DFT results

| crystal | symmetry | case | theory | lattice thermal conductivity [W/(m K)] | isotopically pure lattice thermal conductivity [W/(m K)] | lattice thermal conductivity in 100 nm grains [W/(m K)] | lattice thermal diffusivity [mm²/s] | isochoric heat capacity [MJ/(m³ K)] | heat capacity weighted anharmonic linewidth percent of frequency |
|---|---|---|---|---|---|---|---|---|---|
| triclinic zinc metavanadate | No. 2 | temperature: 600 K | r²SCAN | 2.1 | 2.1 | 1.9 | 0.62 | 3.37 | 6.1 |